Simulation summary

1. rhombohedral Cd2AsBr (space group R3m): PET-OMat-S+D3(BJ) (machine-learned potential) (remark: doubtful: the cell is unstable against strain in DFT) shear modulus (VRH average) 8.24 GPa, Young's modulus E in the Hill approximation 22.55 GPa, stiffness matrix element C11 63.61 GPa, stiffness matrix element C12 38.04 GPa, stiffness matrix element C13 12.03 GPa, stiffness matrix element C33 32.32 GPa
2. cubic TaMnCoAl (space group F-43m): DFT (PBE) shear modulus (VRH average) 124.2 GPa, Young's modulus E in the Hill approximation 311.9 GPa, stiffness matrix element C11 374.4 GPa, stiffness matrix element C12 131.8 GPa, stiffness matrix element C44 126.2 GPa